At the r²SCAN+rVV10 level, KH2BrCl2 (Imm2) shows a ρ_calc of 2.23 g cm⁻³, a signed distance to the hull of all other phases (positive above) of 11 meV/atom and a cohesive energy of 2.70 eV per atom.

At the r²SCAN level, ZrS (P4/nmm) shows a ρ_calc of 5.68 g cm⁻³, a signed distance to the hull of all other phases (positive above) of 197 meV/atom, a cohesive energy of 5.99 eV per atom and a DOS(EF) of 0.67 per eV per atom.

At the r²SCAN+rVV10 level, Li₃PH(BH₄) (P1) shows a ρ_calc of 1.08 g cm⁻³, a signed distance to the hull of all other phases (positive above) of 12 meV/atom and a cohesive energy of 3.07 eV per atom.

According to r²SCAN, NaLi₂AsS₄ (Pna2₁) has a ρ_calc of 2.16 g cm⁻³, a signed distance to the hull of all other phases (positive above) of 30 meV/atom and a cohesive energy of 3.29 eV per atom.

According to r²SCAN, lithium vanadium oxide (Li₂VO₃) (C2/m) has a ρ_calc of 3.68 g cm⁻³, a signed distance to the hull of all other phases (positive above) of 45 meV/atom and a cohesive energy of 5.24 eV per atom.

At the r²SCAN level, Pb2(CN2)S (P21/m) shows a ρ_calc of 6.63 g cm⁻³, a signed distance to the hull of all other phases (positive above) of 61 meV/atom and a cohesive energy of 4.46 eV per atom.

According to r²SCAN, intermetallic SrPt₂Cd₂ (I4/mmm) has a ρ_calc of 10.32 g cm⁻³, a signed distance to the hull of all other phases (positive above) of 8 meV/atom, a cohesive energy of 3.71 eV per atom and a DOS(EF) of 0.37 per eV per atom.

At the r²SCAN+rVV10 level, LuRhC2 (Amm2) shows a ρ_calc of 9.99 g cm⁻³, a signed distance to the hull of all other phases (positive above) of 114 meV/atom, a cohesive energy of 6.85 eV per atom and a DOS(EF) of 0.19 per eV per atom.